r2SCAN predicts that Ag diffusion within the Σ5 symmetric tilt grain boundary with (210) boundary plane and [001] tilt axis in fcc Rh (remark: this method missed its lab check) has an activation energy for diffusion along [001] (including any defect formation energy) of 2.57 eV, an activation energy for diffusion along [1$\bar{2}$0] (including any defect formation energy) of 2.76 eV, a change in diffusion activation energy from bulk to boundary (direction of lowest activation energy) of -0.89 eV and a difference between grain-boundary and bulk activation energies plus segregation energy (lowest-barrier direction) of -1.69 eV.